Computed values

Task: estimate the LDA result for 1L CuInP2S6 (CuInP2S6 structure type) (at +2% biaxial strain, in a form with the mobile ion in the middle plane, moved towards the other metal, on the polar form's lattice) (remark: not checked against measurements).
Answer: energy relative to the polar form 215.94 meV per 10-atom cell